{"compound": "YNi2Al10", "space_group": "Cmcm", "method": "r2SCAN", "reflectance (λ = 450 nm) [%]": 64, "reflectance (λ = 550 nm) [%]": 66, "reflectance (λ = 633 nm) [%]": 67, "reflectance (λ = 650 nm) [%]": 68}
{"compound": "ZrPtAuIn", "space_group": "F-43m", "method": "r2SCAN", "reflectance (λ = 450 nm) [%]": 44, "reflectance (λ = 550 nm) [%]": 47, "reflectance (λ = 633 nm) [%]": 51, "reflectance (λ = 650 nm) [%]": 52}
{"compound": "Ba3Pd4In2", "space_group": "C2/m", "method": "r2SCAN", "reflectance (λ = 450 nm) [%]": 46, "reflectance (λ = 550 nm) [%]": 46, "reflectance (λ = 633 nm) [%]": 50, "reflectance (λ = 650 nm) [%]": 51}
{"compound": "Sc2MgIn5", "space_group": "Pbam", "method": "r2SCAN", "reflectance (λ = 450 nm) [%]": 59, "reflectance (λ = 550 nm) [%]": 67, "reflectance (λ = 633 nm) [%]": 71, "reflectance (λ = 650 nm) [%]": 70}
{"compound": "V4GeC2S", "space_group": "P-6m2", "method": "r2SCAN", "reflectance (λ = 450 nm) [%]": 46, "reflectance (λ = 550 nm) [%]": 47, "reflectance (λ = 633 nm) [%]": 54, "reflectance (λ = 650 nm) [%]": 55}
{"compound": "SrPd2Bi2", "space_group": "P21/m", "method": "r²SCAN+rVV10", "reflectance (λ = 450 nm) [%]": 32, "reflectance (λ = 550 nm) [%]": 45, "reflectance (λ = 633 nm) [%]": 56, "reflectance (λ = 650 nm) [%]": 58}
{"compound": "Y2Ni2Te", "space_group": "P-6m2", "method": "r2SCAN", "reflectance (λ = 450 nm) [%]": 40, "reflectance (λ = 550 nm) [%]": 39, "reflectance (λ = 633 nm) [%]": 40, "reflectance (λ = 650 nm) [%]": 40}
{"compound": "ZrTaPt4", "space_group": "C2/m", "method": "r2SCAN", "reflectance (λ = 450 nm) [%]": 49, "reflectance (λ = 550 nm) [%]": 45, "reflectance (λ = 633 nm) [%]": 43, "reflectance (λ = 650 nm) [%]": 43}
{"compound": "V2Rh5Ir", "space_group": "Amm2", "method": "r2SCAN", "reflectance (λ = 450 nm) [%]": 73, "reflectance (λ = 550 nm) [%]": 73, "reflectance (λ = 633 nm) [%]": 71, "reflectance (λ = 650 nm) [%]": 70}
{"compound": "Hf2CuB2", "space_group": "Cmmm", "method": "r2SCAN", "reflectance (λ = 450 nm) [%]": 37, "reflectance (λ = 550 nm) [%]": 39, "reflectance (λ = 633 nm) [%]": 42, "reflectance (λ = 650 nm) [%]": 43}
{"compound": "Zn2Ga", "space_group": "Cmcm", "method": "r2SCAN", "reflectance (λ = 450 nm) [%]": 89, "reflectance (λ = 550 nm) [%]": 85, "reflectance (λ = 633 nm) [%]": 81, "reflectance (λ = 650 nm) [%]": 81}
{"compound": "EuMn2O5", "space_group": "Pbam", "method": "r²SCAN+U", "reflectance (λ = 450 nm) [%]": 24, "reflectance (λ = 550 nm) [%]": 24, "reflectance (λ = 633 nm) [%]": 23, "reflectance (λ = 650 nm) [%]": 23}
{"compound": "Ba2PdBi3", "space_group": "Pmm2", "method": "r²SCAN+rVV10", "reflectance (λ = 450 nm) [%]": 45, "reflectance (λ = 550 nm) [%]": 46, "reflectance (λ = 633 nm) [%]": 45, "reflectance (λ = 650 nm) [%]": 45}
{"compound": "Pd8Al2Se", "space_group": "C2/m", "method": "r2SCAN", "reflectance (λ = 450 nm) [%]": 48, "reflectance (λ = 550 nm) [%]": 53, "reflectance (λ = 633 nm) [%]": 55, "reflectance (λ = 650 nm) [%]": 55}
{"compound": "CaAu2AlSi", "space_group": "I-4m2", "method": "r2SCAN", "reflectance (λ = 450 nm) [%]": 50, "reflectance (λ = 550 nm) [%]": 64, "reflectance (λ = 633 nm) [%]": 61, "reflectance (λ = 650 nm) [%]": 61}
{"compound": "Mg2Ga5", "space_group": "C2/m", "method": "r2SCAN", "reflectance (λ = 450 nm) [%]": 88, "reflectance (λ = 550 nm) [%]": 86, "reflectance (λ = 633 nm) [%]": 86, "reflectance (λ = 650 nm) [%]": 86}
{"compound": "Ni2Cu3In", "space_group": "P6/mmm", "method": "r2SCAN", "reflectance (λ = 450 nm) [%]": 55, "reflectance (λ = 550 nm) [%]": 51, "reflectance (λ = 633 nm) [%]": 52, "reflectance (λ = 650 nm) [%]": 53}
{"compound": "Zr4SnTe5", "space_group": "C2/m", "method": "r²SCAN+rVV10", "reflectance (λ = 450 nm) [%]": 35, "reflectance (λ = 550 nm) [%]": 40, "reflectance (λ = 633 nm) [%]": 40, "reflectance (λ = 650 nm) [%]": 40}
{"compound": "AuRhTe4", "space_group": "C2/m", "method": "r²SCAN+rVV10", "reflectance (λ = 450 nm) [%]": 61, "reflectance (λ = 550 nm) [%]": 65, "reflectance (λ = 633 nm) [%]": 65, "reflectance (λ = 650 nm) [%]": 65}
{"compound": "Mg4IrZn2", "space_group": "R-3m", "method": "r2SCAN", "reflectance (λ = 450 nm) [%]": 60, "reflectance (λ = 550 nm) [%]": 64, "reflectance (λ = 633 nm) [%]": 65, "reflectance (λ = 650 nm) [%]": 64}
{"compound": "Ti4WIr3", "space_group": "P4/mmm", "method": "r2SCAN", "reflectance (λ = 450 nm) [%]": 50, "reflectance (λ = 550 nm) [%]": 53, "reflectance (λ = 633 nm) [%]": 55, "reflectance (λ = 650 nm) [%]": 56}
{"compound": "Zr2Cu2GeSiAs2", "space_group": "P-4m2", "method": "r2SCAN", "reflectance (λ = 450 nm) [%]": 46, "reflectance (λ = 550 nm) [%]": 49, "reflectance (λ = 633 nm) [%]": 48, "reflectance (λ = 650 nm) [%]": 49}
{"compound": "Sc5PtAl4", "space_group": "P4/mmm", "method": "r2SCAN", "reflectance (λ = 450 nm) [%]": 53, "reflectance (λ = 550 nm) [%]": 58, "reflectance (λ = 633 nm) [%]": 60, "reflectance (λ = 650 nm) [%]": 60}
{"compound": "TaRh3Al2", "space_group": "P4/mmm", "method": "r2SCAN", "reflectance (λ = 450 nm) [%]": 47, "reflectance (λ = 550 nm) [%]": 56, "reflectance (λ = 633 nm) [%]": 53, "reflectance (λ = 650 nm) [%]": 54}
{"compound": "Dy5Si3C", "space_group": "P63/mcm", "method": "r2SCAN", "reflectance (λ = 450 nm) [%]": 43, "reflectance (λ = 550 nm) [%]": 47, "reflectance (λ = 633 nm) [%]": 42, "reflectance (λ = 650 nm) [%]": 41}
{"compound": "FeRuRhSn", "space_group": "F-43m", "method": "r2SCAN", "reflectance (λ = 450 nm) [%]": 54, "reflectance (λ = 550 nm) [%]": 56, "reflectance (λ = 633 nm) [%]": 55, "reflectance (λ = 650 nm) [%]": 55}
{"compound": "C16H8Br6IS12", "space_group": "P-1", "method": "r²SCAN+rVV10", "reflectance (λ = 450 nm) [%]": 19, "reflectance (λ = 550 nm) [%]": 17, "reflectance (λ = 633 nm) [%]": 15, "reflectance (λ = 650 nm) [%]": 14}
{"compound": "Ti8PdAu3", "space_group": "P4/mmm", "method": "r2SCAN", "reflectance (λ = 450 nm) [%]": 57, "reflectance (λ = 550 nm) [%]": 59, "reflectance (λ = 633 nm) [%]": 60, "reflectance (λ = 650 nm) [%]": 60}
{"compound": "BaCu2In3", "space_group": "P6/mmm", "method": "r2SCAN", "reflectance (λ = 450 nm) [%]": 56, "reflectance (λ = 550 nm) [%]": 66, "reflectance (λ = 633 nm) [%]": 69, "reflectance (λ = 650 nm) [%]": 70}
{"compound": "ScZrAl2", "space_group": "P4/mmm", "method": "r2SCAN", "reflectance (λ = 450 nm) [%]": 48, "reflectance (λ = 550 nm) [%]": 50, "reflectance (λ = 633 nm) [%]": 50, "reflectance (λ = 650 nm) [%]": 50}
{"compound": "CrFe2Ir", "space_group": "I-4m2", "method": "r2SCAN", "reflectance (λ = 450 nm) [%]": 60, "reflectance (λ = 550 nm) [%]": 61, "reflectance (λ = 633 nm) [%]": 61, "reflectance (λ = 650 nm) [%]": 61}
{"compound": "BaCuSb2", "space_group": "P4/nmm", "method": "r²SCAN+rVV10", "reflectance (λ = 450 nm) [%]": 32, "reflectance (λ = 550 nm) [%]": 27, "reflectance (λ = 633 nm) [%]": 50, "reflectance (λ = 650 nm) [%]": 54}